Simulation summary

harmonic transition-state theory on r2SCAN+rVV10//rev-vdW-DF2 predicts that the dissociation of adsorbed AlClF into adsorbed AlF and Cl on the Al/Ru-terminated RuAl(110) surface (remark: the same calculation in rev-vdW-DF2 missed its lab check on barriers; the slab's lower magnetic state isn't used) has a log10(k_1/s⁻¹), forward step, T = 200 °C of 11.1, a log10(k_1/s⁻¹), forward step, T = 300 °C of 11.3, a log10(k_1/s⁻¹), forward step, T = 400 °C of 11.5 and a log10 of the reverse rate coefficient in s⁻¹ per surface site at 300 °C, for unit coverages of the reacting species of 10.1.

LDA gives La/H co-substituted polar orthorhombic ZrO2, La at 6.25% of the cation sublattice and H at 3.12% of the anion sublattice (unstressed, one Zr30La2O62H2 SQS, uniform polarization inversion, polar → tetragonal → reversed polar) (remark: the same calculation in r2SCAN+rVV10 missed its lab check; real films switch at far lower fields) an intrinsic E_c from the steepest slope of the path (forward) of 9.1 MV/cm and a theoretical intrinsic coercivity from the steepest slope of the polarization-reversal path, backward of 4.9 MV/cm.

HSE06-D3(BJ)//r2SCAN+rVV10 gives the reaction O-Co(C5H5)* + HCOOH → O-Co(O2CH)* + CpH (co-reactant's ligand exchange; following O-H* + CoCp2 → O-Co(C5H5)* + CpH; the grafted Co is bonded to one O and one OH of the surface) on α-cristobalite SiO2(101) with 4.9 Q3 silanols (single Si-OH) per nm² (slab model with a 1.63 nm² lateral cell) (remark: r2SCAN+rVV10 missed its lab check on barriers; a lower path may exist; a spin crossing wasn't calculated; the reference surface isn't in its lowest form) an energy barrier of the reverse surface reaction, from adsorbed products of 0.22 eV.

RPBE//r2SCAN+rVV10 gives GaN(10-10) with Ga–F and N–H capping, one per top atom, after 3.0 N per nm² have each given way to 3 F (periodic surface cell, 0.99 nm² in area) (remark: a rebuilt layer, which a real surface needn't reach) a vacuum-level shift ΔE_vac from the unmodified surface, with the slab-interior potential as reference of 0.39 eV.

r2SCAN+rVV10 predicts that polar orthorhombic (Pca21) HfO2 with Y on 6.25% of the cation sites and compensating vacancies on 1.56% of the O sites ((111) film at 0% biaxial strain, one quasi-random Hf30Y2O63 cell) has a mean anion polar displacement (fluorite reference) of 0.271 Å and an average in-plane normal stress, (σ_1 + σ_2)/2, tension positive of 0.3 GPa.

r2SCAN gives interstitial B in N5Ta4 (I4/m, #87) (most stable position, B coordination: 3 N) a Bader charge on B of 2.15 e and a QTAIM atomic basin volume of B of 2.2 Å3.

PBEsol predicts that rhodium monosilicide (RhSi) (P213, #198) (B20 structure, shear on the (001) plane in the [010] direction, all other stress components relaxed to zero) has a τ_true(γ = 1.4%) of 1.43 GPa, a τ_true(γ = 3.5%) of 3.54 GPa, a τ_true(γ = 7%) of 6.80 GPa, a τ_true(γ = 10.5%) of 9.44 GPa, a τ_true(γ = 12.2%) of 10.4 GPa and a τ_true(γ = 14%) of 11.0 GPa.

HSE06 on r2SCAN geometries predicts that an O atom (bonded to 1 Ga and 3 Zn; 3.00 Å from the defect) at an O vacancy (charge 0; the missing O was bonded to 3 Zn; nearest metals Zn at 1.6 Å, Zn at 1.7 Å, Zn at 2.1 Å, Zn at 3.0 Å and Zn at 3.0 Å) in a-In–Ga–Zn–O with cation ratio In:Ga:Zn = 1:1:4 (remark: such values missed their lab check; a learned potential made the glass) has an oxygen-17 quadrupolar coupling C_Q of -2.75 MHz.

HSE06 predicts that W on Si's site in 3C-SiC (F-43m) (net spin 0 μB at charge +2 and 1 μB at charge +1) has a mass-weighted atomic displacement between the relaxed +2 and +1 charge states of 0.59 amu^½ Å and a largest single-atom relaxation between charge states +2 and +1 of 0.05 Å.

LAK on r2SCAN geometries predicts that Zn2SnO4 (P4122) with Ga on 6.25% of the Zn sites (1.5×10²¹ cm⁻³) (periodic array of neutral dopants, site beside 6 O, at the undoped r2SCAN lattice, site symmetry 2, no spin-orbit coupling) (remark: not checked against measurements; another form is close in energy, and other methods may prefer it) has an E_F − E_C (rigid-band approximation, undoped host at the same electron concentration) of 1.361 eV and a rigid-band DOS at E_F of the host at the same n-type carrier concentration of 2.2e+21 per eV per cm³.

HSE06 ΔSCF gives a Zr atom (bonded to 6 O at 2.12 to 2.29 Å; 2.1 Å from the defect's centre; 1.4 Å into the orthorhombic Hf0.5Zr0.5O2 from the interface) at an O vacancy (charge -1; spin moment 1 μB; at the interface) in a stack of amorphous Al2O3 with an orthorhombic Hf0.5Zr0.5O2(100) overlayer (remark: atoms' shifts narrowly missed their lab check; one small model of the interface; the alloy is an ordered stand-in; the mean of any spin-split line) a Zr 3d chemical shift relative to the same atom in the absence of the defect of -2.51 eV.

r2SCAN predicts that a complex of a Ga-for-Si substitution and a Ge monovacancy in zinc-blende GeSi (F-43m, #216) (atomically ordered alloy, net magnetization 0 μB/cell (q = +1), 1 μB/cell (q = 0)) (remark: the same atoms are lower as another defect; one charge would lose its carrier to a band; such values missed their lab check) has a luminescence band width at 0 K for capture of an electron by the defect with charge +1 of 0.04 eV.

r2SCAN on HSE06 geometries predicts that a complex of a C-for-Al substitution and a C-for-Al substitution in alpha-aluminum(III) oxide (R-3c, #167) (charge +3, spin 1/2, about C1 symmetry, nucleus: O with 4 Al at 1.87 to 2.05 Å, 2.47 Å from the atom with the most spin) (remark: in a test radical the isotropic part was over 25% off the all-electron value) has an isotropic hyperfine parameter a for ¹⁷O of -24.1 MHz and an A_dip(¹⁷O) (A∥ = A_iso + 2A_dip) of -26.2 MHz.

rev-vdW-DF2 gives Ti(CH3NCH2)(N(CH3)2) adsorbed on Al-terminated Al3Ti(110) precovered with 8.6 C per nm² (slab area 1.4 × 10⁻¹⁴ cm² per cell) (remark: the surface itself rearranges; the layer rearranges into a higher form than its reference, and a lower one may exist; the layer has a lower arrangement that the search missed; may include a further rebuilding of the surface) a d(Ti_ads–Al_surf), shortest of 2.58 Å, a d(C_ads–Al_surf), shortest of 2.04 Å, a d(N_ads–Al_surf), shortest of 1.93 Å, a maximum Ti–N bond distance in the adsorbate of 2.23 Å and a maximum C–N bond distance in the adsorbate of 1.49 Å.

transition-state theory on r2SCAN+rVV10 gives the reaction Si-H + NH3 → Si-NH2 + H2 of one molecule with one Si-H bond in a-Si:H with C_H = 10 at.% (simulation cell: H12Si108) (single 1.5 Å Si–H bond, a low-TS choice, attacked Si with r(Si–H) = 1.50 Å and r(Si–Si) = 2.32, 2.36, 2.37 Å, leaving H linked to 1 Si) (remark: not checked against measurements; a learned potential made the glass; some cells of the glass have a lower form; the highest of 2 saddles; no tunnelling or back reaction) a log10 of the number of reactions per bond per second at 400 °C when equilibrated with the gas at 1 bar of -0.2 and a log10 of the number of reactions per bond per second at 900 °C when equilibrated with the gas at 1 bar of 2.3.

transition-state theory on r2SCAN+rVV10 predicts that the reaction SiH2CH3* + H* → SiH2* + CH4(g) (elimination from an adsorbed fragment; the group's CH3 leaves with the other site's H) at the two atoms of one dimer (Ge-SiH2CH3 and Ge-H) on otherwise H-covered Ge(001) with a (2×1) reconstruction (slab model with a 2.56 nm² lateral cell) (remark: not checked against measurements) has a log10(k/s⁻¹) from the start of the reaction path at 300 °C of -8.9, a log10(k/s⁻¹) from the start of the reaction path at 400 °C of -5.7 and a log10(k/s⁻¹) from the start of the reaction path at 500 °C of -3.3.

r2SCAN+rVV10 on rev-vdW-DF2 geometries predicts that an ordered monolayer of the carboxylic acid C3H6O2 (R-COOH → RCOO* + ½ H2, R = ethyl) on bare Ta(110) substrate (3.72 molecules per square nanometre, with 2 in the computational cell) (remark: not checked against measurements; a carboxylate has bent over, and binds through its carbon too) has a SAM formation energy per molecule vs the unfunctionalized surface and gas-phase precursor (negative if exothermic) of -3.97 eV.

HSE06 gives In on Ga's site next to Li on Ga's site in beta-Ga2O3 (C2/m) (charge -1, spin 1/2, on the Ga site with 4 O at a mean 1.84 Å and the Ga site with 6 O at a mean 2.00 Å, about C1 symmetry, nucleus: O with 1 Ga at 1.98 Å, 1 Li at 2.00 Å and 1 In at 2.17 Å, with the most spin) an isotropic hyperfine parameter a for ¹⁷O of -45.1 MHz, an A_dip(¹⁷O) (A∥ = A_iso + 2A_dip) of -132 MHz, a nuclear quadrupole coupling constant of ¹⁷O of -14.4 MHz, an electric field gradient asymmetry parameter of 0.17, an atomic spin population (Voronoi partitioning) of 0.899 electrons and a PAW-sphere s spin population of the atom of 0.012 electrons.

HSE06 + one-dimensional multiphonon theory predicts that interstitial Fe in monoclinic hafnium(IV) oxide (P21/c, #14) (total magnetic moment 2 μB for q = 0 and 1 μB for q = -1) (remark: such values missed their lab check badly, and real capture can be far faster) has a direct MPE electron capture cross section at 300 K (initial charge 0) of 1.6e-16 cm², a direct MPE electron capture cross section at 150 K (initial charge 0) of 1.4e-16 cm², a direct MPE electron capture cross section at 450 K (initial charge 0) of 1.6e-16 cm², an electron capture coefficient C_n at 300 K by direct multiphonon capture, initial charge state 0 of 1.5e-09 cm³/s and an E_σ for electron capture near 300 K, initial charge state q = 0 of 0.00 eV.

r2SCAN+rVV10 on rescaled rev-vdW-DF2 geometries gives outward diffusion of H at the Al-terminated NiAl(100) surface (1.5 H atoms/nm², from its most stable site up to 2.15 Å deep to that on the surface) (remark: not checked against measurements) an overall energy barrier without zero-point correction of 0.12 eV.

r2SCAN predicts that cleavage through a sheet of La on Mo sites in the (100) plane of Mo (Im-3m) (2.52 La per nm² or 1 per 4 primitive cells of the plane, neutral cell, cut between atomic planes 1.58 Å apart) (remark: this method missed its lab check; r2SCAN probably overstates the clean faces' magnetism) has a change in relaxed ideal work of fracture per La atom (energy at the new surface minus that in the bulk, negative if embrittling) of -5.25 eV and a change in relaxed work of separation ΔW_sep/W_sep,0 relative to the pure crystal of -31.1 %.

RPBE ΔSCF on r2SCAN+rVV10 geometries gives a Cl atom (in Cl2Ti; bonded to Ti, and to W of the surface; one of 2 alike) of the adsorbed product of the step TiCl3* → TiCl2* + Cl* (earlier: TiCl4 dissociates at its bond to Cl) on bare W(110) (coverage 0.88 per nm²) (remark: not checked against measurements; the product may have lower forms) a Cl 2p3/2 BE shift (after adding the work function of the surface without adsorbates, reference: Cl attached to Ti in TiCl4 vapor) of -2.29 eV.

HSE06 on r2SCAN+rVV10 geometries gives Pca2₁ ZrO2 with Y on 6.25% and V on 6.25% of the cation sites (zero external stress, single Zr28Y2V2O64 SQS cell, lowest-lying free (unconstrained) switching path found, 32-f.u. cell) (remark: not checked against measurements; the path passes a structure below both polar states; its saddle is one of uniform reversal) an activation barrier for ferroelectric switching of 0.2 meV per formula unit.

r2SCAN molecular dynamics predicts that the recoil ejection of NH2 from the surface of AlN(0001) surface with NH2 on 75 % of the outermost Al atoms and NH3 on the remaining 25 % (recoil: 5.31 eV to whole NH2, direction: outward normal, surface attachment: 1 N-Al bond, depth of group's N below highest atom: 0.57 Å, cell: 1.00 nm², temperature: 0 K, one trajectory) has a potential energy change at 75.41 fs of 4.28 eV and a potential energy change at 93.41 fs of 4.45 eV.

ωB97M-V/SMD//B3LYP-D4 predicts that hydrolytic cleavage of the silicon–germanium bond of the SiGe model compound SiH2(GeH3)-GeH3 by H2O in an aqueous medium (1 further explicit water, in pure water, an alternative to the lowest path found, direct path with no adduct) (remark: this method missed its lab check; ωB97M-V's barriers for Ge and SiGe are far above those from measured etch rates) has an overall free-energy barrier ΔG‡ (25 °C, largest climb from the reactants or any earlier minimum) of 148.3 kJ/mol.

B3LYP-D4/C-PCM with no outer waters predicts that the Hf(C3H2O4)2(OH)2²⁻ ion in water solution (octahedral, singlet, ligand bound by 4 carboxyl O; ligand, in any protonation state: malonate) has a smallest bond length r(Hf–O) to a ligand carboxyl group of 2.129 Å, a longest Hf–O(carboxyl) bond length of 2.177 Å and a d(Hf–OH) of 2.014 Å.

LC-ωPBE-D3(BJ)/SMD//B3LYP-D4 gives the aqueous cleavage of the Si-Si bond of SiH(OSiH3)(SiH3)-SiH3 (a cluster model of silicon's native oxide) by HF with H3O⁺ (3 further explicit waters, etchant at 1 mol/L, its parts already together, direct path with no adduct) (remark: this method missed its lab check) a relative Gibbs energy of the pre-reactive complex (25 °C, separated reactants as zero) of 31.6 kJ/mol, a free energy of activation (ΔG‡) measured from the separate reactants for Si-Si bond rupture accompanied by Si-F bond formation and 4 hydrogen transfers at 25 °C of 140.7 kJ/mol and a relative free energy of the product complex (PC) at 25 °C, with the sum of the isolated reactants set to zero of -69.9 kJ/mol.

HSE06 predicts that a Fe-for-Mg substitution in MgSe2Zn (P-4m2, #115) (ordered alloy) has a shortest Fe–Se bond length, q = 0 of 2.49 Å and a Fe displacement from the ideal lattice site, charge state 0 of 0.01 Å.

HSE06 on r2SCAN geometries predicts that an O atom (bonded to 1 In and 2 Ga at 1.84 to 2.06 Å) in a-In–Ga–Zn–O with cation ratio In:Ga:Zn = 1:2:1 (quenched structure 8, no defects) (remark: such values missed their lab check; a learned potential made the glass) has an oxygen-17 quadrupolar coupling C_Q of 5.29 MHz.

LAK with a full core hole on r2SCAN geometries gives an O atom (neighbours Zn at 1.98 Å (which has 4 O), In at 2.15 Å (6 O), In at 2.40 Å (6 O), In at 2.40 Å (5 O)) in InGaZnO4 in a low-density amorphous state at 5.53 g/cm³ (non-defective cell, melt-quench realization 6, spectrum broadened by 1 eV, photon energies calibrated using the experimental ZnO peak) (remark: such values missed their lab check; a learned potential made the glass) an E_onset (O K-edge, σ = 0.25 Mb) of 531.05 eV, a center of gravity of the O K-edge absorption from 528 to 548 eV of 538.15 eV, an O K-edge XANES peak energy (peak 1 of 3) of 532.5 eV, an O K-edge absorption peak energy (2nd of 3 peaks) of 538.4 eV and a position of the 3rd of 3 oxygen K-edge X-ray absorption peaks of 541.1 eV.

PBEsol on HSE06 geometries gives a Mo-for-Sn substitution in rutile tin(IV) oxide (P42/mnm, #136) (charge 0, spin 1, about C2h symmetry, nucleus: Sn with 6 O at 2.06 to 2.08 Å, 3.2 Å from the atom with the most spin, mean of 2 alike) (remark: not a gapped ground state in this method; the isotropic part lacks core polarization) a ¹¹⁹Sn isotropic hyperfine parameter of -619 MHz and an anisotropic ¹¹⁹Sn hyperfine coupling constant b (A∥ = a + 2b) of -5.61 MHz.

r2SCAN gives an O atom (bonded to 1 In, 1 Ga and 1 Zn; 2.82 Å from the defect) at interstitial H (charge +1; as a hydroxyl; nearest metals Zn at 2.4 Å, Zn at 2.4 Å, In at 2.5 Å, In at 2.6 Å and Ga at 2.7 Å) in amorphous In-Ga-Zn oxide (In:Ga:Zn = 2:1:2) (remark: not checked against measurements; a learned potential made the glass; without the cell's charged background, about 0.2 eV higher per unit of positive charge; with the core hole its sign may differ) an O 1s binding energy shift in the initial-state approximation, relative to the O mean in the pristine film of -0.01 eV and an O 1s BE shift (initial state only, same atom, defective minus pristine) of 0.38 eV.